Simulation summary

| Formula | Symmetry | System | Functional | Remark | Result |
|---|---|---|---|---|---|
| ordered Hg0.2Zn0.8S0.2Te0.8 | R3m | - | Stillinger-Weber (force field) | without LO-TO splitting | top zone-centre optical mode 394 cm-1 |
| Mn3Co5Ni2 | P4/mmm | (110) surface, 3.4 Å film | DFT-r2SCAN | not the ground state | total magnetic moment per atom 2.27 μ_B/atom |
| Al4O12Ti3 | R-3 | - | SevenNet-l3i5 (machine-learned potential) | - | mean atomic volume 9.6 A^3/atom |
| ordered ScZrFeSi0.5Ge1.5 | Cm | - | MACE-MPA-0 (machine-learned potential) | - | mean atomic volume 16.8 A^3/atom |
| Si2Ti2W | P4/mbm | - | r2SCAN+SOC | - | electronic DOS in a window of about ±0.2 eV centered on the Fermi energy 0.346 states/eV per atom |
| MgPb2SnSe4 | P-1 | Cl substituting for Se (next to 1 Mg, 3 Pb and 2 Sn), 1 in 16 | DFT (LDA) | - | theoretical maximum gap around the Fermi energy 0.298 eV; theoretical HOMO-LUMO gap 0.000 eV |
| Cr4FeIr4 | Imm2 | - | DFT-PBEsol | - | bulk modulus B_0 328 GPa |
| ordered Ba0.5Sr0.5PtGa | P-3m1 | - | r2SCAN+SOC | - | electronic DOS in a window of about ±0.2 eV centered on the Fermi energy 0.540 states/eV per atom |
| ordered PtS0.75Te1.25 | P3m1 | - | TASK | - | electronic DOS in a window of about ±0.4 eV centered on the Fermi energy 0.294 states/eV per atom |
| Pb3Cd2S5 | C2/m | neutral Cd-on-Pb antisite (site 2 of 2), 30-atom cell | DFT-PBEsol | - | theoretical maximum gap around the Fermi energy 1.171 eV; theoretical HOMO-LUMO gap 1.171 eV |
| Al6As3InP4 | R3m | neutral As-on-Al antisite defect (site 3 of 6), 42-atom supercell, elemental reference states | r2SCAN+rVV10 | - | defect formation energy 2.85 eV |
| SiO2 | P1 | Nb substituting for Si (site 2 of 4), 25% Nb | DFT-HSE06 | doubtful: differences from other cells or methods may come from unequal k-meshes, smearings or other settings | largest local spin magnetic moment μ_spin 0.443 μ_B |